Mo at the Σ7 (321)[-111] symmetric tilt grain boundary in fcc Rh, substituting on the most open Rh site, one solute atom per 0.81 nm² / r2SCAN meta-GGA (remark: this method missed its lab check) / segregation energy from a substitutional site in bulk Rh (negative if bound): 0.06 eV